First-principles data

Task: estimate the PBEsol result for tin lead sulfide (SnPb$_{3}$S$_{4}$) (Cmmm).
Answer: density 7.153 g/cm3, nearest-neighbor distance averaged over all atoms 2.915 Å, a-axis length 8.293 Å, b-axis length 11.73 Å, unit cell dimension c 4.146 Å and average distance from the Pb site to its 6 nearest neighbors 2.944 Å

Q: What does PBEsol give for antiperovskite La$_{3}$InN (Pm$\bar{3}$m) ((001) in-plane biaxial strain of +2.4%)?
A: The density is 6.732 g/cm3, the nearest-neighbor distance averaged over all atoms is 2.759 Å, the d$_{min}$(In–first shell) is 3.603 Å, the distance from In to its farthest first-shell neighbor is 3.667 Å and the perpendicular strain ε$_{⊥}$ along the (001) normal is -1.168 %.
In experiments on unstrained La3InN (cubic, Pm-3m), the density is 6.821 g/cm³ (calculated from X-ray lattice parameter).

Task: estimate the PBEsol result for vanadium iridium niobium oxide (VIr$_{2}$NbO$_{8}$) (Pm).
Answer: density 8.500 g/cm3, nearest-neighbor distance averaged over all atoms 1.941 Å, a-axis length 4.553 Å, b-axis length 3.086 Å, unit cell dimension c 9.127 Å and conventional-cell β 90.34 °

Q: What does PBE give for sodium tin lead iodide (Na$_{2}$SnPbI$_{6}$) (P4/m)?
A: The density is 4.103 g/cm3, the nearest-neighbor distance averaged over all atoms is 3.258 Å, the a-axis length is 8.578 Å, the unit cell dimension c is 6.234 Å and the average distance from the Na site to its 8 nearest neighbors is 3.990 Å.